{"formula": "Sr2CaBr6", "sg": "P42/mnm", "xc": "HSE", "computed direct band gap [eV]": 5.69, "computed band gap with SOC [eV]": 5.67}
{"formula": "tetragonal Ba5O4", "sg": "I4/m, tetragonal", "xc": "r²SCAN+rVV10", "mean Bader charge on barium atoms [e]": 1.19, "mean Bader charge on oxygen atoms [e]": -1.49}
{"formula": "tetragonal YNiRu2C", "sg": "P4/mmm, tetragonal", "xc": "r²SCAN", "Drude plasma energy ħΩ_p [eV]": 3.50, "rms electron group velocity at E_F [×10⁵ m/s]": 4.52, "ρλ [×10⁻¹⁶ Ω m²]": 20.4, "minimum unscreened plasma frequency [eV]": 2.41, "maximum plasma energy ħω_p [eV]": 3.94, "product of resistivity and electron mean free path along the most favourable axis [×10⁻¹⁶ Ω m²]": 16.2}
{"formula": "triclinic C23H22O5", "sg": "P1, triclinic", "xc": "r²SCAN+rVV10", "occupation n_2p per C atom": 2.8, "normalized first moment of the occupied C 2p projected density of states about the VBM [eV]": -4.89, "occupation n_1s per H atom": 0.7, "normalized first moment of the occupied H 1s projected density of states about the VBM [eV]": -5.35, "occupation n_2p per O atom": 4.5, "normalized first moment of the occupied O 2p projected density of states about the VBM [eV]": -4.04}
{"formula": "orthorhombic CaLaAuSe3", "sg": "Cmcm, orthorhombic", "xc": "r²SCAN+rVV10", "size of the La NMR quadrupolar coupling C_Q [MHz]": 10.3, "max. NQR freq. (La) [MHz]": 2.18}
{"formula": "monoclinic CsAc(HF2)2F2", "sg": "C2/c, monoclinic", "xc": "r²SCAN", "volume [Å³/atom]": 15}
{"formula": "orthorhombic Zr3Ga5", "sg": "Cmcm, orthorhombic", "xc": "r²SCAN", "L*": 75, "CIELAB red-green coordinate a*": 1, "CIE 1976 b* coordinate": -2, "colour coordinate C* (CIELAB)": 2}
{"formula": "orthorhombic LiSrLaS3", "sg": "Pnma, orthorhombic", "xc": "r²SCAN", "effective mass of electrons along the crystallographic b axis [m₀]": 0.62, "m_e* along a [m₀]": 0.99, "effective electron mass in the c direction [m₀]": 1.2}
{"formula": "orthorhombic Ge2O3(SO4)", "sg": "Pmn21, orthorhombic", "xc": "r²SCAN+rVV10", "m_e* [m₀]": 0.55}
{"formula": "tetragonal Hf5Zn", "sg": "P4/mmm, tetragonal", "xc": "r²SCAN", "unscreened plasma energy of the conduction electrons [eV]": 4.14, "smallest eigenvalue of the unscreened plasma frequency tensor [eV]": 2.91, "lowest plasmon energy ħω_pl [eV]": 16.51, "LSPR quality factor −ε′/ε″ (λ = 633 nm)": 0.05, "α_s (opaque sample) [%]": 42, "luminous transmittance of a 10 nm thick film [%]": 26}
{"formula": "CuWO4", "sg": "P-1", "xc": "r²SCAN", "m_e* [m₀]": 21.00}
{"formula": "monoclinic Ca3Ag4Zn2", "sg": "C2/m, monoclinic", "xc": "r²SCAN", "mean Bader charge on calcium atoms [e]": 1.40, "mean Bader charge on silver atoms [e]": -0.90, "mean Bader charge on zinc atoms [e]": -0.29}
{"formula": "cubic ScMgRhIr", "sg": "F-43m, cubic", "xc": "r²SCAN", "absorptive part of the interband relative permittivity at 3 eV": 8.7, "absorptive part of the interband relative permittivity at 5 eV": 13}
{"formula": "cubic Sr2MgFeO6", "sg": "Fm-3m, cubic", "xc": "r²SCAN+U", "absorptive part of the interband relative permittivity at 0.5 eV": 9.2, "absorptive part of the interband relative permittivity at 0.75 eV": 2.9, "absorptive part of the interband relative permittivity at 1 eV": 1.3, "absorptive part of the interband relative permittivity at 1.25 eV": 0.53, "absorptive part of the interband relative permittivity at 1.5 eV": 0.29, "absorptive part of the interband relative permittivity at 2 eV": 1.0}
{"formula": "tetragonal CrCo2Ni", "sg": "P4/mmm, tetragonal", "xc": "r²SCAN", "D(E_F) [per eV per atom]": 0.67}
{"formula": "C16H10O2S", "sg": "P-1", "xc": "r²SCAN+rVV10", "volume [Å³/atom]": 10}